K$_2$Mg$_3$Ga$_3$ [R3m, no. 160], neutral Mg-on-Ga antisite defect (next to 4 Ga and 4 K), 32-atom cell, chemical potentials of the pure elements by AM05 (remark: doubtful: it includes the strain energy of another functional's geometry) -> formation enthalpy 0.01 eV
6H-germanium carbide by rev-vdW-DF2 -> theoretical widest DOS gap near the Fermi level E$_F$ 2.051 eV, theoretical electronic gap between occupied and empty levels 2.051 eV
SiSe2 [I-42d], (110) surface, 6.3 Å film by HSE06@PBE -> E$_{vac}$ − E$_{VBM}$ 6.78 eV
hP12-tungsten diboride [P6$_3$/mmc, no. 194] by r²SCAN -> density of electronic states g(E) within roughly 0.4 eV on either side of the Fermi level 0.267 states/eV per atom
hcp ruthenium [P6$_3$/mmc, no. 194], (10$\bar{1}$0) slab, t$_{film}$ = 14.0 Å by PBEsol -> surface energy σ 3.40 J m⁻²
ordered Mg$_{0.75}$Zn$_{0.25}$F$_2$ [Pmmm, no. 47], neutral Mg vacancy (site 3 of 3), 36-atom simulation cell by r2SCAN0 (remark: doubtful) -> cell spin magnetic moment 2 Bohr magnetons
cesium lead bromide [I4/mcm, no. 140], (100) slab, t$_{film}$ = 4.0 Å by LDA -> surface energy σ 0.27 J m⁻²
LiOsO3 [R-3c] by PBE -> density of electronic states g(E) within roughly 0.4 eV on either side of the Fermi level 0.567 states/eV per atom
TaVN$_2$ [P$\bar{6}$m2, no. 187], (11$\bar{2}$0) slab, t$_{film}$ = 4.3 Å by PBEsol (remark: doubtful) -> maximum site-projected spin moment 0.592 Bohr magnetons
InGa2AlO6 [R3], neutral Li interstitial, 40-atom cell, from the pure elements by PBE -> formation enthalpy 0.48 eV
C49 TiSi2 [Cmcm], (001) surface, 7.2 Å film by PBE (remark: doubtful) -> density of electronic states g(E) within roughly 0.2 eV on either side of the Fermi level 0.456 states/eV per atom
brookite titanium dioxide [Pbca, no. 61], (010) slab, t$_{film}$ = 13.9 Å by SevenNet-l3i5 (machine-learned potential) -> surface energy σ 0.80 J m⁻² [observed: TiO2 (brookite, Pbca): mean surface energy = 1 J/m² (calorimetry)]
ordered WS$_{0.5}$Se$_{1.5}$ [Pmn2$_1$, no. 31], 2D slab, 2L by HSE06@PBE -> theoretical electronic band gap 1.76 eV
Li$_2$MnN$_2$ [P$\bar{3}$m1, no. 164], neutral N vacancy, 45-atom simulation cell by PBE0 -> cell spin magnetic moment 28 Bohr magnetons, maximum site-projected spin moment 3.473 Bohr magnetons
ScAlO3 [R32] by B3LYP -> theoretical widest DOS gap near the Fermi level E$_F$ 6.515 eV, theoretical electronic gap between occupied and empty levels 6.515 eV
ordered W$_{0.75}$Mo$_{0.25}$S$_2$ [Pmm2, no. 25], Sb on the S site (site 1 of 4), sublattice concentration 1/16 by SevenNet-l3i5+D3(BJ) (machine-learned potential) -> energy of substitution 2.20 eV
InAl$_2$P$_2$As [P3m1, no. 156], (11$\bar{2}$0) slab, t$_{film}$ = 6.0 Å by HSE06@PBE -> theoretical electronic band gap 1.13 eV
Ti$_3$SiO$_8$ [Immm, no. 71] by MACE-MPA-0+D3(BJ) (machine-learned potential) -> cell volume per atom 9.8 Å3/atom
SrAg$_4$Sb$_2$ [R$\bar{3}$m, no. 166], Se on the Sb site, sublattice concentration 1/8 by r²SCAN -> energy of substitution -0.43 eV
zinc-blende gallium antimonide, Al on the Ga site, sublattice concentration 1/27 by PBE+D3(BJ) -> theoretical electronic gap between occupied and empty levels 0.000 eV
chalcopyrite-type zinc germanium phosphide by PBE (remark: doubtful: it includes the strain energy of another functional's geometry) -> heat of formation -0.21 eV per atom [observed: formation enthalpy = -96.7 kJ/mol, or -0.251 eV/atom]
schiavinatoite (BNbO$_4$), (110) slab, t$_{film}$ = 8.8 Å by PBEsol -> E$_{vac}$ − E$_{VBM}$ 7.90 eV
GaAl2Sb3 [P3m1] by PET-OMAD-S (machine-learned potential) -> cell volume per atom 28.9 Å3/atom
IGZO [R3m, no. 160], Sn on the Ga site, sublattice concentration 1/4 by PBEsol -> a-axis length 3.364 Å, c lattice constant 26.01 Å, average distance from the dopant site to its 5 nearest neighbors 2.039 Å, relative change in mean atomic volume 3.676 %
Pt$_3$PdGeSi$_3$ [Pm, no. 6], Al on the Si site (next to 2 Ge, 1 Pd and 5 Pt), 8.33% Al-doped by PBE -> density of electronic states g(E) within roughly 0.4 eV on either side of the Fermi level 0.252 states/eV per atom
Sb4Se3S3, sheet by PBE -> m$_e$* 0.29 m0
Ga$_2$AlB$_2$P$_5$ [Cm, no. 8] by PBE -> a-axis length 6.276 Å, b lattice parameter 3.625 Å, c lattice constant 15.16 Å
ZnTe [I-4m2], under +1.6% of biaxial strain in the (001) plane by PBEsol -> a-axis length 4.360 Å, c lattice constant 5.926 Å
CrSi [P213], (001) surface, 6.8 Å film by PBEsol (remark: doubtful) -> E$_{vac}$ − E$_F$ 4.45 eV [observed: CrSi (P213): work function = 3.47 eV (298 K)]
ordered InSe$_{0.5}$S$_{0.5}$, As on the Se site in a sheet, sublattice concentration 1/8 by PBEsol -> electron affinity (EA) 5.62 eV
ZrSnSe$_4$ [C2/m, no. 12], 2D slab, 1L by PBE+D3(BJ) -> E$_{vac}$ − E$_F$ 5.82 eV
PdNi4 [C2/m] by PET-OMat-S (machine-learned potential) -> heat of formation 0.03 eV per atom